First-principles data

compound  space group  case  method  result
K2TeOF4  Cmcm  at 4.5 GPa  r2SCAN meta-GGA  electron effective mass 1.87 m_0
WS₂  -  isolated sheet, biaxial strain ε∥ = +1.5%  DFT (PBEsol)  ionisation energy 5.7 eV